## zinc-blende GaP (F-43m), Si on Ga's site next to a vacancy of Ga, charge 0, spin 1, about Cs symmetry, nucleus: P with 4 Ga at 2.36 to 2.39 Å, 3.85 Å from the atom with the most spin, mean of 2 alike
HSE06 results
remark: the isotropic part lacks core polarization
isotropic ³¹P hyperfine coupling constant: 20.5 MHz
³¹P anisotropic hyperfine coupling constant b (A∥ = a + 2b): 7.92 MHz